- MgCdHg2Se4 (R3m), R3m order with 10% unlike pairs: N12 (remark: doubtful: it includes the strain energy of another functional's geometry) formation energy -0.5 eV/atom
- Mg-La-Ag-Zn compound MgLa₄Ag₂Zn (R-3m, #166): optB86b-vdW formation energy -0.2 eV/atom
- niobium molybdenum titanium oxide (NbMoTi₂O₈) (C222, #21), -4.5% biaxial strain in the (001) plane, other dimensions held: r²SCAN mean distance to the nearest neighbour 1.915 Å, shortest distance from Nb to its first shell of neighbours 1.906 Å, longest distance from Nb to its first shell of neighbours 2.012 Å
- tin nickel fluoride (Sn₂NiF₆) (P-3, #147), spins ferromagnetic: BEEF-vdW net magnetic moment 0.2 μB/atom
- Ti3Co4 (I4/mmm): r²SCAN bulk modulus 156 GPa
- cesium potassium yttrium bromide (Cs₂KYBr₆) (Fm-3m, #225): PET-OMAD-S+D3(BJ) (machine-learned potential) volume 37 Å³/atom
- In₃GaAs₂Sb₂ (Fmm2, #42), +0.75% biaxial strain in the (001) plane: LDA energy relative to the unstrained cell 0.786 meV/atom, mean in-plane stress, positive in tension 0.560 GPa
- SbB₇P₆As₂ (P3m1, #156): vdW-DF2 (remark: doubtful: it includes the strain energy of another functional's geometry) formation energy -0.2 eV/atom